Computed values

According to TM, Na1 S2 Zr1 (11-20) in R-3m, #166 (film 3.6 angstroms in thickness) (remark: doubtful: it includes the strain energy of another functional's geometry) has a surface energy of 0.8 J/m2. According to MS1, a neutral In interstitial in BaAu2In in R-3m (32-atom cell, from the pure elements) (remark: doubtful: it includes the strain energy of another functional's geometry) has a defect formation energy of 0.7 eV.